When zinc blende ZnSe (F-43m, no. 216) is calculated with r²SCAN+rVV10, the density is 5.34 g/cm³, the E_hull (compound itself excluded from the hull) is -494 meV per atom and the cohesive energy Ec is 3.02 eV atom⁻¹. Experiment gives it a density of 5.265 g/cm³ and a cohesive energy of 2.58 eV per atom (bulk 3D crystal).
We ran DFT (r2SCAN) on Ba2Pt2BeI2 (I4/mmm, no. 139) and found that its formation energy is -1.25 eV atom⁻¹.
When Co4P6N12S (I-43m) is calculated with DFT (r2SCAN), the largest atomic magnetic moment is 2.39 Bohr magnetons, the μ0M is 0.00 T and the lowest energy among non-FM spin configurations, referenced to FM is -28 meV per magnetic atom.
We ran DFT (r2SCAN) on cesium lithium tungstate (P2_1/c, no. 14) and found that its formation energy is -2.41 eV atom⁻¹.
When RbI2 (P4/mmm) is calculated with r²SCAN+rVV10, the density is 3.96 g/cm³, the E_hull (compound itself excluded from the hull) is 57 meV per atom and the cohesive energy Ec is 2.36 eV atom⁻¹.
We ran DFT (r2SCAN) on AcRhSb (P-6m2) (no spin) and found that its mean atomic volume is 27.0 Å³/atom.
When AuInGa (F-43m, no. 216) is calculated with r²SCAN+rVV10, the density is 10.00 g/cm³, the E_hull (compound itself excluded from the hull) is 35 meV per atom, the cohesive energy Ec is 3.38 eV atom⁻¹ and the total density of states (TDOS) at EF is 0.30 per eV per atom.
We ran DFT (r2SCAN) on AcPdAs (P6_3/mmc, no. 194) and found that its mean atomic volume is 24.2 Å³/atom.